First-principles data

| Compound | Case | Theory | Remark | Result |
|---|---|---|---|---|
| hydroxylated α-cristobalite SiO2(101) (4.9 OH/nm², single silanols) | etch step (*O)3Si(SH) + HF(g) + H2O(g) → (*O)3SiF + H2O(g) + H2S(g) (HF replacing SH, with H2O as the proton's relay), 1.63 nm² cell | RPBE//r2SCAN+rVV10 | r2SCAN+rVV10 missed its lab check on barriers | intrinsic activation barrier (referenced to the adsorbed reactants) 1.44 eV |
| (0001) face of beta-Si3N4 bearing 6.0 fluorine atoms and 6.0 NH per square nanometer | ligand transfer F* + SiCl3(CH3) → Cl* + SiFCl2(CH3), which hands Cl to a top Si atom (originally bonded to 3 N and 1 F), 1.50 nm² cell | ωB97M-V//r2SCAN+rVV10 | r2SCAN+rVV10 missed its lab check on barriers | ΔE‡ relative to the adsorbed state 2.30 eV; ΔETS (relative to the separated reactants) 1.85 eV; activation energy of the reverse reaction, measured from the adsorbed products 2.25 eV; largest cumulative energy rise from any state to a later one on the reaction and desorption pathway 2.30 eV |
| fluorinated (111)-oriented slab of bixbyite In2O3 with 3.4 × 10¹⁴ fluorine atoms per cm² | ligand transfer F* + Si(CH3)3(NMe2) → NMe2* + SiF(CH3)3, which hands NMe2 to a top In atom (originally bonded to 3 O and 3 F), 1.78 nm² cell | rev-vdW-DF2//r2SCAN+rVV10 | r2SCAN+rVV10 missed its lab check on barriers; a higher saddle may lie on the way; the barrier may be largely the molecule's release from another site; the reagent may bind far more strongly at the surface's O | ΔE‡ relative to the adsorbed state 1.79 eV |
| 2×1-reconstructed Ge(001), otherwise H-terminated | reaction P(SiH3)3(g) → P(SiH3)2* + SiH3* (dissociative adsorption) at the two atoms of one dimer (bare Ge and bare Ge), 2.56 nm² cell | HSE06-D3(BJ)//r2SCAN+rVV10 with a ωB97M-V cluster correction | r2SCAN+rVV10 missed its lab check on barriers | transition-state energy relative to the adsorbed state 0.79 eV; energy of the transition state above the separated reactants -0.79 eV; reverse activation energy 1.53 eV |
| Zr2Al2O7 (amorphous) | reaction Zr-O + H2 → Zr-H + H-O of one molecule with one Zr-O bond, at one 2 Å bond picked for a low product, with the attacked Zr bonded to 6 O, and the leaving O to 3 Zr at angles of 103° and 126° to the bond | r2SCAN+rVV10 | barely checked against measurements; a learned potential made the glass; other bonds change too; probably about 0.2 eV too low, to judge by coupled cluster on molecules; the search is unsure in glasses with a metal; includes the molecule's move from another atom, where it may react more easily; the attacked bond doesn't fully break | reaction barrier measured from the molecule's most stable state beside the bond 0.59 eV |
| unpassivated Si0.5Ge0.5(100), p(2×2) buckled-dimer reconstruction | etch step SF4(g) → F (on 1 Si) + SF3 (on 1 Ge) (SF4 breaking its S-F bond), 1.22 nm² cell | r2SCAN+rVV10 | not checked against measurements; no saddle was found; one random arrangement of the alloy; the barrier from the intact adsorbed state is unknown | activation energy Ea referenced to the path's starting point 0.00 eV |
| (-111) facet of HfF4 | ligand transfer F* + Si(CH3)4 → CH3* + SiF(CH3)3, which hands CH3 to a top Hf atom (originally bonded to 6 F), 1.78 nm² cell | r2SCAN+rVV10 | this method missed its lab check on barriers | ΔE‡ relative to the adsorbed state 1.37 eV; ΔETS (relative to the separated reactants) 0.87 eV; activation energy of the reverse reaction, measured from the adsorbed products 0.85 eV; largest cumulative energy rise from any state to a later one on the reaction and desorption pathway 1.37 eV |
| clean (10-10) surface of AlN | reaction SiH3(NiPr2) → SiH3* + NiPr2* (dissociative adsorption), 0.93 nm² cell | r2SCAN+rVV10 | this method missed its lab check on barriers; a barrierless path may exist; a lower path may exist | transition-state energy relative to the adsorbed state 0.54 eV; energy of the transition state above the separated reactants -1.09 eV; reverse activation energy 1.15 eV; overall kinetic barrier (largest cumulative energy climb between any state and a later one) 0.54 eV |
| Ni(111) with 4.8 Cl per nm² on its terrace | etch step *NiCl + *Cl → NiCl2(g) (the Ni is an adatom, and takes Cl from the terrace), 0.83 nm² cell | rev-vdW-DF2//r2SCAN+rVV10 | not checked against measurements; another form of the site takes a further ligand with no barrier; the saddle may be that of another motion | reaction barrier 0.13 eV; activation energy of the reverse reaction, measured from the adsorbed products 0.36 eV |
| GaN(10-10) surface with one NH2 on every surface Ga atom and one H on every surface N atom | etch step *Ga + *NH2 + HCl(g) + H2O(g) → *Ga-Cl + H2O(g) + NH3(g) (HCl turning NH2 into NH3, with H2O as the proton's relay), 0.99 nm² cell | rev-vdW-DF2//r2SCAN+rVV10 | not checked against measurements; a higher saddle may lie on the way; a lower path may exist; the saddle covers only a later part of the step | activation energy Ea referenced to the path's starting point 1.13 eV; ΔETS vs. isolated reactants -0.89 eV |
| clean La2O3(0001) (hexagonal polymorph) | etch step CH2F2(g) → CH2F (on 1 La and 1 O) + F (on 3 La), with the surface's La-O formed (CH2F2 breaking its C-F bond), 1.20 nm² cell | rev-vdW-DF2//r2SCAN+rVV10 | not checked against measurements; a lower path may exist | intrinsic activation barrier (referenced to the adsorbed reactants) 1.90 eV; ΔETS vs. isolated reactants 1.56 eV; reverse activation energy 3.29 eV; Ea,overall (largest value of later-state energy minus earlier-state energy) 1.90 eV |
| InP (110) surface, otherwise clean | reaction In(CH3)2* → InCH3* + CH3* (decomposition of an adsorbed fragment; the group's CH3 moves to a surface In atom that is bonded to its site, and its In atom bonds to a surface In atom that is bonded to its site) at two bonded surface atoms (In-CH3 and P-In(CH3)2), 1.47 nm² cell | HSE06-D3(BJ)//r2SCAN+rVV10 | r2SCAN+rVV10 missed its lab check on barriers; the surface rearranged as it relaxed | energy barrier measured from the start of the path 0.61 eV; reverse activation energy 0.56 eV |
| ZnF2(110) slab with one more ZnF2 unit | ligand transfer F* + SiCl2(CH3)2 → Cl* + SiFCl(CH3)2, which hands Cl to the added Zn atom (originally bonded to 5 F), 1.65 nm² cell | ωB97M-V//r2SCAN+rVV10 | r2SCAN+rVV10 missed its lab check on barriers | ΔE‡ relative to the adsorbed state 0.18 eV; ΔETS (relative to the separated reactants) -0.82 eV; activation energy of the reverse reaction, measured from the adsorbed products 0.97 eV |
| Si(100)-(2×1), with one H on each dimer atom | reaction Si-H* + BCl3 → Si-Cl* + BHCl2 (ligand's swap with surface hydrogen), 1.18 nm² cell | HSE06-D3(BJ)//r2SCAN+rVV10 | not checked against measurements | transition-state energy above the adsorbed reactants 0.57 eV; ΔETS (vs. separated reactants) 0.21 eV; reverse barrier height measured from the adsorbed product state 0.65 eV; overall barrier Eb (biggest climb from any state to a downstream state, up to and including desorption) 0.57 eV |
| adsorbate-free ZrN(100) | etch step CH3F(g) → CH3 (on 1 Zr) + F (on 1 Zr) (CH3F breaking its C-F bond), 1.36 nm² cell | rev-vdW-DF2//r2SCAN+rVV10 | not checked against measurements | ΔE‡ relative to the adsorbed state 0.39 eV; ΔETS (relative to the separated reactants) -0.06 eV; reverse activation energy 2.95 eV |
| ScF3(100) at its fivefold site | ligand transfer F* + Al(CH3)3 → CH3* + AlF(CH3)2, which hands CH3 to a top Sc atom (originally bonded to 5 F), 1.62 nm² cell | r2SCAN+rVV10 | this method missed its lab check on barriers; a lower path may exist; no saddle was found | ΔE‡ relative to the adsorbed state 2.63 eV |
| amorphous HfO2 with an areal OH density of 6.7 groups/nm² | reaction O-H* + TaCl5 → O-TaCl4* + HCl (first ligand exchange), 1.19 nm² cell | r2SCAN+rVV10 | this method missed its lab check on barriers; a higher saddle may lie on the way; one patch of a glass that a learned potential made; the saddle covers only a later part of the step; the saddle may be that of another motion | reaction barrier starting from an intermediate, E_act 0.58 eV; energy of the transition state above the separated reactants -1.85 eV; max(Ej − Ei) over all states i and later states j of the reaction path, including the desorbed state 0.61 eV |
| 4H-SiC(0001):H (1 H per top Si) | etch step (*C)3Si• + CHF3(g) → (*C)3SiF + CHF2(g) (the dangling bond taking F from CHF3), 0.98 nm² cell | rev-vdW-DF2//r2SCAN+rVV10 | r2SCAN+rVV10 missed its lab check on barriers; on the hexagonally stacked one of this polytype's two terraces; semilocal DFT tends to lower or remove radicals' barriers | intrinsic activation barrier (referenced to the adsorbed reactants) 0.78 eV; ΔETS vs. isolated reactants 0.65 eV; activation energy of the reverse reaction starting from the adsorbed products 1.82 eV; max(E_later − E_earlier) over all pairs of states on the reaction pathway, desorption included 0.78 eV |
| amorphous Ta2O5 with an areal OH density of 4.7 groups/nm² | reaction O-H* + O-TaCl4* → (O)2TaCl3* + HCl (later ligand exchange; following O-H* + TaCl5 → O-TaCl4* + HCl; the grafted Ta is bonded to one O of the surface; one surface proton has also moved), 1.27 nm² cell | HSE06-D3(BJ)//r2SCAN+rVV10 | r2SCAN+rVV10 missed its lab check on barriers; may be largely strain; one patch of a glass that a learned potential made | energy barrier 0.86 eV; reverse reaction barrier relative to the adsorbed product state 0.22 eV |
| hydroxylated α-Al2O3(0001), with 15.3 bridging OH per nm² | reaction O-AlMe(OiPr)* + N2O → O-Al(OMe)(OiPr)* + N2 (oxidant's insertion; following O-H* + AlMe2(OiPr) → O-AlMe(OiPr)* + CH4; the grafted Al is bonded to one O and one OH of the surface), 1.37 nm² cell | rev-vdW-DF2//r2SCAN+rVV10 | not checked against measurements | transition-state energy above the adsorbed reactants 1.32 eV; ΔETS (vs. separated reactants) 0.98 eV; reverse barrier height measured from the adsorbed product state 4.21 eV; overall barrier Eb (biggest climb from any state to a downstream state, up to and including desorption) 1.32 eV |
| hydroxylated ZnO (wurtzite) (0001), 5.6 bridging OH/nm^2 | reaction O-H* + Zn(iPr)2 → O-Zn(iPr)* + C3H8 (first ligand exchange), 1.08 nm² cell | rev-vdW-DF2//r2SCAN+rVV10 | r2SCAN+rVV10 missed its lab check on barriers; a barrierless path may exist; a lower path may exist; the polar slab has an unscreened field | transition-state energy relative to the adsorbed state 0.43 eV; energy of the transition state above the separated reactants -0.50 eV; reverse reaction barrier relative to the adsorbed product state 1.33 eV; max(Ej − Ei) over all states i and later states j of the reaction path, including the desorbed state 0.43 eV |
| pristine tetragonal SrTiO3(001) with SrO termination | etch step SF6(g) → 2 F (each on 2 Sr) + SF4 (on 1 Sr), where the SF4 is held only through its F, with no bond from its S to the surface (SF6 breaking its S-F bond), 1.21 nm² cell | RPBE//r2SCAN+rVV10 | not checked against measurements; a spin crossing wasn't calculated | ΔE‡ relative to the adsorbed state 0.06 eV; ΔETS (relative to the separated reactants) 0.19 eV; reverse activation energy 1.29 eV; overall barrier height, max(Ej − Ei) for state j after state i 0.19 eV |
| hydroxylated anatase TiO2(001), with 4.7 terminal OH per nm² | reaction O-H* + Ti(C5Me5)(OMe)3 → O-Ti(OMe)3* + C5Me5H (first ligand exchange), 1.28 nm² cell | r2SCAN+rVV10 | this method missed its lab check on barriers; a barrierless path may exist; a lower path may exist | transition-state energy relative to the adsorbed state 1.39 eV; energy of the transition state above the separated reactants 0.00 eV; reverse reaction barrier relative to the adsorbed product state 0.63 eV; max(Ej − Ei) over all states i and later states j of the reaction path, including the desorbed state 1.39 eV |
| bare α-MoO3(010) | ligand transfer O* + WOF4 → O-WOF3* + F*, which hands F to a top Mo atom (originally bonded to 6 O), 1.29 nm² cell | HSE06-D3(BJ)//r2SCAN+rVV10 | not checked against measurements; a higher saddle may lie on the way; a lower path may exist; the slab may be too thin | ΔE‡ relative to the adsorbed state 1.25 eV; ΔETS (relative to the separated reactants) 0.62 eV; reverse activation energy 0.18 eV; overall barrier height, max(Ej − Ei) for state j after state i 1.25 eV |
| Ru(10-10) with a terrace F coverage of 1.1 nm⁻² | etch step *RuF3 + *F → RuF4(g) (the Ru is an adatom, and takes F from the terrace), 0.92 nm² cell | rev-vdW-DF2//r2SCAN+rVV10 | not checked against measurements; a higher saddle may lie on the way; its electronic state is in doubt; r2SCAN+rVV10's magnetism here may be an artefact; the initial surface has a lower form | reaction barrier 0.07 eV |
| CaMgSi2O6 (amorphous) | reaction Si-O + NH3 → Si-NH2 + H-O of one molecule with one Si-O bond, at one 1.65 Å bond picked for a low product, with the attacked Si bonded to 4 O, and the leaving O to 1 Si and 2 Mg at angles of 113° and 125° to the bond | PBE0-D3(BJ) on r2SCAN+rVV10 geometries | barely checked against measurements; a learned potential made the glass; other bonds change too; probably about 0.2 eV too low, to judge by coupled cluster on molecules; the search is unsure in glasses with a metal; includes the molecule's move from another atom, where it may react more easily | reaction barrier measured from the molecule's most stable state beside the bond 2.26 eV |
| clean Pt(111) | reaction BCl3 → BCl2* + Cl* (dissociative adsorption), 1.07 nm² cell | r2SCAN+rVV10 | this method missed its lab check on barriers; its electronic state is in doubt | transition-state energy relative to the adsorbed state 0.10 eV; energy of the transition state above the separated reactants -1.10 eV; reverse activation energy 0.11 eV; overall kinetic barrier (largest cumulative energy climb between any state and a later one) 0.10 eV |
| amorphous Si2N2O with 1.7 NH2, 3.4 OH and 3.4 NH per nm² | etch step (*N)(*O)2Si(OH) + H2O(g) → (*O)2Si(OH)2 + *NH (H2O breaking the Si-N back bond), at the Si that starts bonded to O at 1.62, O at 1.63, O at 1.63 and N at 1.71 Å, whose 1.71 Å bond breaks, 1.18 nm² cell | HSE06-D3(BJ)//r2SCAN+rVV10 | r2SCAN+rVV10 missed its lab check on barriers; a higher saddle may lie on the way; its edge-sharing tetrahedra may be unusually reactive; one patch of a glass that a learned potential made; one site of one small amorphous model; the surface is metastable, as it has a lower form | intrinsic activation barrier (referenced to the adsorbed reactants) 1.85 eV; ΔETS vs. isolated reactants 0.90 eV; reverse activation energy 1.12 eV |
| GaN (10-10) surface, otherwise clean | reaction CH3* + H* → CH4(g) (recombinative desorption) at two bonded surface atoms (In-CH3 and N-H), 1.32 nm² cell | ωB97M-V//r2SCAN+rVV10 | r2SCAN+rVV10 missed its lab check on barriers | energy barrier 2.89 eV; reverse reaction barrier relative to the adsorbed product state 1.14 eV |
| GaAs (111)A (clean, 2x2 reconstruction) | reaction Zn(CH3)2(g) → ZnCH3* + CH3* (dissociative adsorption; ZnCH3 goes to the As atom and CH3 to the Ga atom) at two bonded surface atoms (bare Ga and bare As), 1.66 nm² cell | HSE06-D3(BJ)//r2SCAN+rVV10 | r2SCAN+rVV10 missed its lab check on barriers; a lower path may exist | transition-state energy relative to the adsorbed state 0.15 eV; energy of the transition state above the separated reactants -0.44 eV; reverse activation energy 1.43 eV; overall kinetic barrier (largest cumulative energy climb between any state and a later one) 0.15 eV |
| (100) facet of LiF | ligand transfer F* + CH3OH → OCH3* + HF, which hands OCH3 to a top Li atom (originally bonded to 5 F), 1.18 nm² cell | ωB97M-V//r2SCAN+rVV10 | r2SCAN+rVV10 missed its lab check on barriers; a higher saddle may lie on the way; a lower path may exist; the saddle may be that of another motion | ΔE‡ relative to the adsorbed state 1.82 eV; ΔETS (relative to the separated reactants) 1.42 eV; activation energy of the reverse reaction, measured from the adsorbed products 0.81 eV |
| hydroxylated β-Ga2O3(010), with 5.8 terminal OH and 5.8 bridging OH per nm² | reaction O-H* + SiH2Cl2 → O-SiH2Cl* + HCl (first ligand exchange), 1.37 nm² cell | RPBE//r2SCAN+rVV10 | r2SCAN+rVV10 missed its lab check on barriers; a higher saddle may lie on the way; a lower path may exist; other bonds change too | reaction barrier measured from an intermediate 0.88 eV; ΔETS (vs. separated reactants) 0.71 eV; activation energy of the back reaction from an intermediate 0.96 eV; overall barrier Eb (biggest climb from any state to a downstream state, up to and including desorption) 0.88 eV |